Simulation summary

Formula	Space group	Case	Theory	Remark	Energy of formation [eV]
SnSi4	Cm	neutral silicon vacancy defect (VSi) (site 7 of 8), Si-rich limit, 30-atom supercell	SevenNet-l3i5 (machine-learned potential)	-	1.27
InAl3As4	Amm2	neutral indium-on-arsenic antisite defect (InAs) (next to 4 Al), 32-atom supercell, elemental reference states	DFT (PBE)	-	3.00
YScInN3	P3m1	neutral lithium in an interstitial position (Li_i), 24-atom supercell, elemental reference states	DFT (PBEsol)	-	2.44
rutile-type IrO2	-	neutral oxygen self-interstitial (O_i), O-rich limit, 24-atom supercell	MACE-MPA-0 (machine-learned potential)	-	2.66
Co3S4	I41/amd	neutral sulfur self-interstitial (S_i), Co-rich limit, 28-atom supercell	DFT (r2SCAN)	doubtful: it includes the strain energy of another functional's geometry	4.05
GeSi2N4	Cc	neutral Si vacancy (site 2 of 2), 28-atom cell, from the pure elements	MACE-MPA-0+D3(BJ) (machine-learned potential)	-	9.32
LaTh3Zn2	Fmm2	neutral zinc vacancy defect (VZn), 24-atom supercell, elemental reference states	r2SCAN+D3(BJ)	-	1.35
MgCuSn	F-43m	neutral boron in an interstitial position (B_i), 24-atom supercell, elemental reference states	PET-OMat-S (machine-learned potential)	-	2.70
Ti2CSn MAX phase	P63/mmc	neutral titanium self-interstitial (Ti_i), 32-atom supercell, elemental reference states	r2SCAN+rVV10	doubtful: it includes the strain energy of another functional's geometry	5.66
Hf2Ta3NbN6	P-6m2	neutral tantalum-on-hafnium antisite defect (TaHf), 48-atom supercell, elemental reference states	PET-OMat-S (machine-learned potential)	-	1.37
GeSi2	I-4m2	neutral silicon self-interstitial (Si_i), Si-rich limit, 30-atom supercell	rSCAN	doubtful: it includes the strain energy of another functional's geometry	4.29
Mg2AsH	P4/mmm	neutral hydrogen self-interstitial (H_i), 32-atom supercell, elemental reference states	DFT (PBEsol)	-	1.42
Sc4Ir7Si6	Im-3m	neutral silicon vacancy defect (VSi), 34-atom supercell, elemental reference states	DFT (PBEsol)	-	3.86
Ga3Al3N5P	P3m1	neutral P-on-N antisite (site 1 of 5), 36-atom cell, from the pure elements	PET-OMAD-S (machine-learned potential)	-	2.63
GeSi3	P-4m2	neutral germanium-on-silicon antisite defect (GeSi) (next to 4 Si), Ge-rich limit, 32-atom supercell	DFT (PBE)	doubtful: it includes the strain energy of another functional's geometry	0.11
GaBPAs	P3m1	neutral P-on-B antisite, 36-atom cell, from the pure elements	PET-OMat-S (machine-learned potential)	-	0.75
Hf2NbCN2	P3m1	neutral C interstitial, 24-atom cell, from the pure elements	optB88-vdW	doubtful: it includes the strain energy of another functional's geometry	4.24
GaSb	I-4m2	neutral antimony vacancy defect (VSb), +3% biaxial (001) strain, 32-atom supercell, Ga-rich conditions	PET-MAD-S 1.6 (machine-learned potential)	-	3.08
V2Mo8Ge3Si3	C2	neutral germanium-on-silicon antisite defect (Ge_Si) (next to 2 Ge and 8 Mo), 32-atom supercell, elemental reference states	PET-OMat-S (machine-learned potential)	-	0.88
MoCoSi	F-43m	neutral hydrogen in an interstitial position (H_i), 24-atom supercell, elemental reference states	DFT (PBEsol)	doubtful: it includes the strain energy of another functional's geometry	0.55
infinite-layer CaCuO2	-	neutral copper vacancy defect (VCu), 32-atom supercell, elemental reference states	DFT (PBEsol)	doubtful	1.33
ZrTi2N3	I4/mmm	neutral titanium-on-zirconium antisite defect (TiZr), 30-atom supercell, elemental reference states	r2SCAN+SOC	doubtful: it includes the strain energy of another functional's geometry	-0.14
InFeO3	P63/mmc	neutral oxygen vacancy defect (VO) (3-fold site), 30-atom supercell, elemental reference states	DFT-LDA	-	3.30
MgCdZnTe3	P3m1	neutral cadmium-on-tellurium antisite defect (CdTe) (next to 3 Mg and 1 Zn), 24-atom supercell, elemental reference states	DFT (r2SCAN)	-	4.44